reduced-density amorphous InGaZnO4 (ρ = 5.24 g cm⁻³), O atom (neighbours Zn at 2.06 Å (which has 4 O), Ga at 2.09 Å (5 O), In at 2.15 Å (3 O), In at 2.19 Å (5 O); 4.33 Å from the defect) at an O vacancy holding one H (charge 0; as H on metal; the missing O was bonded to 2 In and 1 Ga; nearest metals Ga at 1.9 Å, In at 2.3 Å, In at 2.4 Å, In at 2.9 Å and Ga at 3.2 Å)
functional: HSE06 on r2SCAN geometries
remark: not checked against measurements; a learned potential made the glass; this form is never the stable one in HSE06
isotropic hyperfine interaction constant of the ¹⁷O nucleus: -111 MHz
smallest-magnitude principal component of the oxygen-17 hyperfine interaction: -98.0 MHz
principal value of A(¹⁷O) with the second-largest magnitude: -99.0 MHz
¹⁷O hyperfine principal value (largest in magnitude): -136 MHz